crystal	symmetry	system	method	result
NiPdTi	C2/m	-	r2SCAN meta-GGA	bulk modulus 182 GPa
Ag6MgSc2	C2/m	-	r2SCAN meta-GGA	states at the Fermi level 0.49 per eV per atom
Tl3Mn2VTe6	C2/m	-	r2SCAN+rVV10	energy of formation -0.45 eV/atom
TiW	Fd-3m	-	r2SCAN + SOC	spin magnetisation 0.36 T
AlGa3Hf3	Cmcm	-	r2SCAN meta-GGA	nearest neighbours (Ga–Ga) 2.45 Å; nearest neighbours (Ga–Al) 2.53 Å; nearest neighbours (Hf–Ga) 2.69 Å
TaRuPtCu	F-43m	-	r2SCAN meta-GGA	theoretical band gap 0.00 eV
NiPZr4	P4/mcc	-	r2SCAN meta-GGA	quadrupole coupling size (Ni) 11.1 MHz; highest NQR line (Ni) 5.53 MHz; field gradient Vzz (P) 7.94 ×10²¹ V/m²; field gradient's asymmetry (P) 0.00
La3PtSb	Pnma	121Sb Mössbauer spectrum	r2SCAN+rVV10	isomer shift against InSb (Sb) 1.23 mm/s; quadrupole coupling (Sb) -1.99 mm/s; field gradient Vzz (Sb) 4.53 ×10²¹ V/m²; field gradient's asymmetry (Sb) 0.40
Ba4ORh	P2/m	-	r2SCAN+rVV10	nearest neighbours (Ba–O) 2.72 Å; nearest neighbours (Ba–Rh) 2.90 Å
Cl6CuU	Cm	-	r2SCAN+rVV10	electron mass (along a) 12 m_e
Cl2CoCu3H6O6	C2/m	-	r2SCAN+U	electrons per atom (filled shells, H 1s) 0.3; band centre from the valence band top (filled shells, H 1s) -6.32 eV; electrons per atom (filled shells, Cl 3p) 5.6; band centre from the valence band top (filled shells, Cl 3p) -1.68 eV
CuZn2Zr	Cmcm	-	r2SCAN meta-GGA	states at the Fermi level per eV per atom of its element (Zr 4d) 1.16; states at the Fermi level per eV per atom of its element (Cu 3d) 0.096; states at the Fermi level per eV per atom of its element (Zn 3d) 0.014
AlBa4Sb4	P4_2/nmc	-	r2SCAN+rVV10	colour CIELAB (L*) 61; colour CIELAB (a*) -2; colour CIELAB (b*) 0.00; colour CIELAB (C*) 2
Al6PdY2	P-3m1	-	r2SCAN meta-GGA	energy of formation -0.58 eV/atom
Cs2Tl2PtO6	C2/m	-	r2SCAN + SOC	valence spin splitting 0.00 meV; valence spin splitting coefficient α 0.00 eV Å; conduction spin splitting 0.00 meV; conduction spin splitting coefficient α 0.00 eV Å
AsCuNi14	Amm2	-	r2SCAN meta-GGA	states at the Fermi level per eV per atom of its element (Ni 3d) 1.13; states at the Fermi level per eV per atom of its element (Cu 3d) 0.18; states at the Fermi level per eV per atom of its element (As 4s) 0.071; states at the Fermi level per eV per atom of its element (As 4p) 0.31